crystal & symmetry & system & functional & remark & result \\
\hline
amorphous In-Ga-O with In:Ga = 3:1 & - & O atom (bonded to 3 In and 1 Ga; 2.69 Å from the defect) at interstitial H (charge -1; as a hydroxyl; nearest metals In at 2.5 Å, Ga at 2.7 Å, In at 2.8 Å, In at 2.8 Å and In at 3.1 Å) & r2SCAN & not checked against measurements; a learned potential made the glass; metals trap two of the electrons, and in HSE06 such forms are almost never as stable as charge +1; without the cell's charged background, about 0.2 eV higher per unit of positive charge; with the core hole its sign may differ & initial-state O 1s binding-energy shift (relative to its element's mean in the defect-free film) -0.02 eV; initial-state O 1s binding-energy shift (relative to the same atom without the defect) -0.07 eV \\
gaseous Sn(NMe2)2 & - & name: bis(dimethylamido)tin & binary-encounter-Bethe (BEB) theory on G0W0 levels//ωB97X-D3(BJ) & this method missed its lab check & peak total electron-impact ionization cross section 22.3 Å² \\
Ca in bcc Mo at the Σ = 3 symmetric tilt boundary, GB plane (111), rotation axis [1$\bar{1}$0] & - & substitutional at the most compressed Mo site, one solute per 0.69 nm² & r2SCAN & this method missed its lab check & segregation energy from a substitutional site in bulk Mo (negative if bound) 0.36 eV \\
transition-state structure for H diffusing into the Pd(111) slab & - & 10.1×10¹⁴ H atoms/cm² adlayer (6 per cell), weakest-bound atom, others on the surface, between most stable sites at ≤ 2.15 Å and 2.15–4.3 Å depth & rev-vdW-DF2 & - & vibrational frequency of H in the fixed host (lower of two modes across the path) 1393 cm⁻¹; vibrational frequency of H in the fixed host (higher of two modes across the path) 1396 cm⁻¹ \\
NiSi & Pnma & free-standing 0.67 nm thick (010) film, 4 atomic layers, with 3.5 Cl atoms/nm² adsorbed in an ordered layer on the top face & r2SCAN & - & relaxed interlayer spacing (layers 1 and 2 from the top) 1.513 Å; relaxed interlayer spacing (layers 2 and 3 from the top) 1.665 Å; relaxed interlayer spacing (layers 3 and 4 from the top) 1.575 Å \\
bare Ir(111) & - & band of the umbrella of CH3 bonded to N (mixed with the antisymmetric deformation of CH3 bonded to Si; 2 modes per cell) at the reacting site after the step SiMe3* → SiMe2* + Me* (earlier: SiMe3(NMe2) dissociates at its bond to NMe2), 1.0 nm² cell & r²SCAN+rVV10 & such values missed their lab check in r2SCAN+rVV10; the product may have lower forms & harmonic wavenumber (intensity-weighted mean) 1438 cm-1; harmonic wavenumber with D in place of H 1104 cm-1 \\
amorphous In-Ga-Zn-O (In:Ga:Zn = 5:1:3) & - & 11 O atoms (those within 4 Å of the defect) at an O vacancy (charge +2; the missing O was bonded to 2 In and 2 Zn; nearest metals In at 2.1 Å, Zn at 2.4 Å, In at 2.6 Å, Zn at 2.8 Å and Zn at 2.8 Å) & r2SCAN & not checked against measurements; a learned potential made the glass; includes a lasting rearrangement of the glass; without the cell's charged background, about 0.2 eV higher per unit of positive charge & mean initial-state O 1s binding-energy shift (relative to the same atoms without the defect) 0.12 eV \\
near-interface V_O–F defect in the o-Hf$_{0.5}$Zr$_{0.5}$O$_{2}$(100)/a-Al$_{2}$O$_{3}$ stack & - & within non-crystalline Al$_{2}$O$_{3}$, 0.0 Å from interface no. 1 & HSE06 & one site in one model; not checked against measurements & binding energy (positive if bound) relative to interstitial F 6.0 Å into the orthorhombic Hf0.5Zr0.5O2 (Fermi level at the CBM of orthorhombic Hf0.5Zr0.5O2) 0.97 eV \\
antipolar orthorhombic (Pbca) Hf0.5Zr0.5O2 with N on 3.12% of the anion sites and F on 3.12% of the anion sites & - & fully relaxed, single Hf$_{16}$Zr$_{16}$O$_{60}$N$_{2}$F$_{2}$ SQS & LDA & not checked against measurements & energy relative to the polar Pca21 phase -14.5 meV per formula unit \\
normal As–As bond in the vicinity of the In$_{0.5}$Ga$_{0.5}$As(001)/Al$_{2}$O$_{3}$ interface (In$_{0.5}$Ga$_{0.5}$As with As termination) & - & 1.2 Å into the In0.5Ga0.5As from interface 2, the lower As-terminated (001) face of In0.5Ga0.5As against Al2O3, total charge 0, reaction: among the atoms of As-As + HF, a step that breaks As-H, As-As and Al-F and forms As-As, As-H, Al-O, Al-F, O-Al and Al-F & r²SCAN + harmonic transition-state theory & one path at one site in one model; a more direct path may be much lower; only H's modes are counted, with one too many at the saddle; no tunnelling; not checked against measurements & kinetic isotope effect on the forward rate, hydrogen over deuterium (at 125 °C) 0.6; kinetic isotope effect on the forward rate, hydrogen over deuterium (at 400 °C) 0.8; kinetic isotope effect on the reverse rate, hydrogen over deuterium (at 125 °C) 0.6; kinetic isotope effect on the reverse rate, hydrogen over deuterium (at 400 °C) 0.8 \\
gold & Fm$\bar{3}$m & suspended (111)-oriented film, 1.19 nm in thickness,, slab of 5 atomic layers, ordered N adlayer (6.8 atoms/nm²) on the top surface, 300 K, transport along [10$\bar{1}$] & PBEsol on rescaled r²SCAN geometries & not checked against measurements & ballistic conductance per width 8.10 G₀/nm; ballistic conductance per cross-sectional area 0.532 ×10¹⁵ S/m²; ratio to the bulk's ballistic conductance per area 0.580; ratio to the bulk's conductivity (at the same constant relaxation time) 0.390; ratio to the clean film's ballistic conductance (along the same crystal direction) 0.566 \\
4H-SiC & P63mc & Mg on Si's site next to interstitial C, on the quasi-cubic site of Si, net spin 1 μB at charge +1 and 0 μB at charge 0, in a metastable form at charge +1 & DD-r²SCAN & such values missed their lab check & relaxation energy (charge +1, from the geometry of charge 0) 0.31 eV; Huang Rhys factor (charge +1, from the geometry of charge 0) 4.7; effective phonon energy (charge +1, along the +1/0 configuration coordinate) 55 meV; relaxation energy (charge 0, from the geometry of charge +1) 0.40 eV; Huang Rhys factor (charge 0, from the geometry of charge +1) 5.7; effective phonon energy (charge 0, along the +1/0 configuration coordinate) 63 meV \\
Sb_Mo in a-Mo$_{2}$C & - & sample mean, one value per site & PBEsol on r²SCAN geometries & not checked against measurements; a learned potential made the glass & substitution energy (against bulk Sb and bulk Mo) 1.42 eV \\
adsorbed Zr(CH$_{3}$O) on ZrSi$_{2}$(021) (axes c < a < b) with Si termination & - & - & rev-vdW-DF2 & - & shortest bond from adsorbate Zr to surface Si 2.67 Å; shortest bond from adsorbate Zr to surface Zr 3.13 Å; C-H bond length within the adsorbate 1.10 Å; Zr-O bond length within the adsorbate 1.92 Å; C-O bond length within the adsorbate 1.41 Å \\
InP(110) surface without adsorbates & - & reaction Mg(C5H5)2(g) → MgC5H5* + C5H5* (dissociative adsorption; MgC5H5 goes to the In atom and C5H5 to the P atom) at two top atoms that face each other across a trough (bare In and bare P), 1.47 nm² surface cell & rev-vdW-DF2//r²SCAN+rVV10 & r2SCAN+rVV10 missed its lab check on barriers; a lower path may exist & activation barrier (from an intermediate) 1.12 eV; transition-state energy (relative to the separated reactants) 0.17 eV; reverse barrier (from an intermediate) 0.25 eV; overall barrier (largest rise from any state to a later one) 1.12 eV \\
In on Si's site with added H near the interface of pseudomorphic Si0.75Ge0.25 on Si(001) & - & in the Si$_{0.75}$Ge$_{0.25}$, 3.4 Å away from interface 1 & HSE06 & one site in one model; shallow levels aren't counted & stable charge across the gap of Si0.75Ge0.25 0.00 e \\
N$_{2}$H$_{4}$(ads) on Ru(10$\bar{1}$5) at a preadsorbed dmpd coverage of 1.2 nm⁻² & - & 1.69 nm² cell, dmpd: 2,4-dimethylpentadienyl & RPBE//rev-vdW-DF2 & the same calculation in rev-vdW-DF2 missed its lab check on clean surfaces; the clean surface's cell may differ in width & change in adsorption energy from the clean surface (positive if weaker) 0.37 eV \\
BH$_{2}$(NiPr$_{2}$) → BH(NiPr$_{2}$) + H (gas phase) & - & - & CCSD(T)//ωB97X-D3(BJ) & not checked against measurements & bond dissociation energy at 0 K 4.50 eV \\
2H-aluminum nitride & - & Y$_\text{Al}$–Mg$_\text{Al}$ complex, charge +1, spin 1, about C1 symmetry, nucleus: Al with 4 N at 1.86 to 1.94 Å, 4.69 Å from the atom with the most spin & HSE06 & - & quadrupole coupling eQVzz/h of ²⁷Al 9.37 MHz; field-gradient asymmetry η 0.11; net spin on the atom (in its Voronoi cell) -0.001 electrons; net s spin on the atom (in its PAW sphere) -0.003 electrons; net p spin on the atom (in its PAW sphere) -0.003 electrons; net d spin on the atom (in its PAW sphere) 0.005 electrons \\
gallium vacancy near the interface of HfO$_{2}$ with the (110) surface of GaAs & - & d = 7.1 Å from interface 2 into GaAs, bottom (110) face of GaAs facing HfO$_{2}$, 4-fold As coordination & HSE06 & one site in one model & net spin moment (charge state -1) 2 μB; shortest distance across the vacancy, As-As (charge state -1) 3.58 Å; largest Hirshfeld spin of one atom, on As (charge state -1) 0.53 μB \\
the first intermediate in the aqueous oxidation of the Si-Si bond of SiF3-SiH2F (a cluster model of silicon) by HO2⁻ & - & 3 further explicit waters, etchant at 1 mol/L, multistep oxidation; at this point: adduct & ωB97M-V/SMD//B3LYP-D4 & - & Si-Si Wiberg bond order (bond to the leaving group) 0.85; intrinsic atomic orbital charge on the central Si 1.63 e; intrinsic atomic orbital charge on the leaving Si 0.78 e; Si-O Wiberg bond order (new bond) 0.71 \\
gas-phase ion-pair formation e⁻ + YEt2(NH2) → YEt(NH2)⁺ (rearranged) + C2H5⁻ + e⁻ & - & - & r²SCAN-D4//ωB97X-D3(BJ) & not checked against measurements & thermochemical threshold energy at 0 K 8.15 eV \\
α-cristobalite SiO2(101) with 4.9 F per nm², then modified (O replaced by 2 F: 0.6 per nm²) & - & recoil ejection of SiF2 from the surface, outward-normal kick to SiF$_{2}$ (2× Si-O surface bonds, Si at −1.00 Å relative to the highest atom), 1.63 nm² cell area, 0 K, one trajectory, 17.87 eV recoil, fragment comprising the kicked atoms and ligands that remained bound to them, less any that dissociated & r²SCAN molecular dynamics & - & magnetic moment within the departing fragment's atomic spheres (at 7.52 fs) 0.00 μB; magnetic moment within the departing fragment's atomic spheres (at 15.42 fs) 0.00 μB; magnetic moment within the departing fragment's atomic spheres (at 26.15 fs) 0.00 μB; magnetic moment within the departing fragment's atomic spheres (at 43.38 fs) 0.00 μB; magnetic moment within the departing fragment's atomic spheres (at 78.43 fs) 0.00 μB \\
F in-diffusion at Al-terminated Al$_{3}$Ti(110) & - & 5.7 at./nm² of adsorbed F (4 per simulation cell), surface-to-subsurface migration of the weakest-bound atom between its most stable sites, final depth up to 2.15 Å, others as surface spectators & rev-vdW-DF2 + harmonic transition-state theory & not checked against measurements; a lower route may have been missed & log10 of the rate constant in s⁻¹ (200 °C) -17.7; log10 of the rate constant in s⁻¹ (300 °C) -12.4; log10 of the rate constant in s⁻¹ (400 °C) -8.6 \\
hexagonal gallium(III) nitride & - & F$_\text{i}$–As$_\text{N}$ complex, charge 0, spin 1/2, about Cs symmetry, nucleus: Ga with 3 N at 1.93 to 1.95 Å, 1 F at 2.15 Å and 1 As at 2.40 Å, 2.4 Å from the atom with the most spin & HSE06 & this charge is never the stable one; the isotropic part lacks core polarization & principal ⁶⁹Ga hyperfine value (smallest in size) 10.2 MHz; principal ⁶⁹Ga hyperfine value (middle in size) 12.8 MHz; principal ⁶⁹Ga hyperfine value (largest in size) 77.6 MHz \\
the reaction HfCpCl3* → HfCpCl2* + Cl* on Hf/N-terminated HfN(100) & - & - & r²SCAN+rVV10//rev-vdW-DF2 & this method puts whole depositions too far uphill & reaction energy (each species adsorbed separately) -0.07 eV \\
monoclinic ZrO2 & P21/c & Ga on Zr's site next to N on O's site, charge -1, spin 1/2, on the O site with 3 Zr at a mean 2.09 Å, about C1 symmetry, nucleus: O with 3 Zr at 2.05 to 2.17 Å, 2.8 Å from the atom with the most spin & PBEsol on HSE06 geometries & this charge is never the stable one & isotropic ¹⁷O hyperfine coupling a -10.2 MHz; axial ¹⁷O hyperfine coupling b (A∥ = a + 2b) -7.18 MHz; quadrupole coupling eQVzz/h of ¹⁷O 0.67 MHz; net spin on the atom (in its Voronoi cell) 0.046 electrons \\
amorphous In-Ga-O with In:Ga = 1:1 & - & O atom (neighbours Ga at 1.88 Å (which has 4 O), Ga at 1.91 Å (5 O), In at 2.16 Å (5 O)), no defects, quench #5, broadening = 1 eV, energy calibrated to expt. ZnO peak & r²SCAN with half a core hole & not checked against measurements; a learned potential made the glass & peak cross-section of the O K-edge absorption (1st of 2 peaks) 1.16 Mb; peak cross-section of the O K-edge absorption (2nd of 2 peaks) 0.73 Mb \\
amorphous In-Ga-Zn oxide (In:Ga:Zn = 1:1:4) & - & O atom (bonded to 4 Zn; 2.99 Å from the defect) at an O vacancy (charge +2; the missing O was bonded to 1 In, 1 Ga and 2 Zn; nearest metals Zn at 2.6 Å, In at 2.6 Å, Ga at 2.7 Å, Zn at 2.8 Å and Ga at 3.2 Å) & r2SCAN & such values missed their lab check; a learned potential made the glass & quadrupole coupling C_Q of ¹⁷O 1.91 MHz; field-gradient asymmetry η 0.41 \\
HF attack on the phosphosilicate glass (PSG) model cluster PO(OH)$_{2}$-OSi(OH)$_{3}$ in water with rupture of the P–O bond & - & explicit solvation by 3 further H2O, 1 mol dm⁻³ etchant, by an associative mechanism & ωB97M-V/SMD//B3LYP-D4 & this method missed its lab check & Gibbs energy barrier at 25 °C (largest rise from the reactants or any minimum reached first) 119.3 kJ/mol; log10 of the Eyring rate per bond in s⁻¹ (25 °C, 1 mol/L of etchant) -8.1 \\
carbon & Fd$\bar{3}$m & Sb$_\text{C}$, charge 0, spin 1/2, about C3v symmetry, nucleus: C with 4 C at 1.53 to 1.57 Å, 2.97 Å from the atom with the most spin, mean of 3 alike & HSE06 & the cell is far too small for this state & principal ¹³C hyperfine value (smallest in size) 39.1 MHz; principal ¹³C hyperfine value (middle in size) 39.8 MHz; principal ¹³C hyperfine value (largest in size) 42.1 MHz; core-polarization part of the isotropic ¹³C hyperfine coupling 0.41 MHz \\
β-Si$_{3}$N$_{4}$(0001) slab with 6.0 NH$_{2}$ and 6.0 NH surface sites per nm² & - & reaction N-SiF3* + NH3 → N-SiF2(NH2)* + HF (co-reactant's ligand exchange; following N-H* + SiF4 → N-SiF3* + HF; the grafted Si is bonded to one NH of the surface), 1.50 nm² supercell & transition-state theory on HSE06-D3(BJ)//r²SCAN+rVV10 & r2SCAN+rVV10 missed its lab check on barriers; the products lie above the transition state & log10 of the rate constant of crossing the barrier in s⁻¹ (from the adsorbed state, 300 °C) 6.5; log10 of the rate constant of crossing the barrier in s⁻¹ (from the adsorbed state, 400 °C) 7.5 \\